Formula  Symmetry  System  Functional  Remark  ΔE_sub [eV]
Rh₇Y  Fm3̄m, No. 225  Ru_Rh defect (next to 12 Rh), 1 in 28  SOGGA  -  0.0
CoNiZn₂  Fm3̄m, No. 225  Pd_Ni defect, 1 in 8  r²SCAN  -  -0.3
Ca₂NSrZn  Pmmm, No. 47  O_N defect, 1 in 6  GGA-PBEsol  -  -3.9
NbRhAs2  Pnma  Au substituting for Rh, 1 in 8  r²SCAN-L  doubtful: it includes the strain energy of another functional's geometry  1.3
InN₇Sc₅Y  R3m, No. 160  Pb_Sc defect (site 2 of 5), 1 in 15  PET-OMat-S (machine-learned potential)  -  6.7
MoMnFeGa  F-43m  Ge substituting for Ga, 1 in 8  HSE  doubtful: it includes the strain energy of another functional's geometry  0.1
Zr3Ti5N8  F222  P substituting for N (site 2 of 5), 1 in 16  r²SCAN  -  3.8
HgZn3S4  P-43m  Cd substituting for Hg, 1 in 4  DFT-LDA  doubtful: it includes the strain energy of another functional's geometry  -0.8
Cr₄LaSe₈  R3̄m, No. 166  Mn_Cr defect (site 2 of 2), 1 in 8  r²SCAN  doubtful: it includes the strain energy of another functional's geometry  -0.1
magnesium heptaboride (MgB₇)  C2/m, No. 12  Pb_B defect (site 2 of 5), 1 in 56  DFT-LDA  doubtful: it includes the strain energy of another functional's geometry  6.4
BiIrS  Pca2₁, No. 29  Pb_Bi defect, 1 in 8  SevenNet-0 (machine-learned potential)  -  0.1
RbNaMg2P2  P4mm  Cs substituting for Rb, 1 in 8  r²SCAN+D3(BJ)-ATM  -  0.1
ErCoIn5  P4/mmm  Pd substituting for Co, 1 in 4  GGA-PBEsol  doubtful  -1.3
wurtzite-stannite CdCu₂S₄Si  -  Fe_Cu defect, 1 in 8  PET-OMat-S (machine-learned potential)  -  0.9
C₆Ca  P6₃/mmc, No. 194  Zr_Ca defect, 1 in 8  HSE  doubtful  1.0
LaRh6Sn4  P-6m2  Pb substituting for Sn (9-fold site), 1 in 12  MS-B86bl  doubtful: it includes the strain energy of another functional's geometry  1.6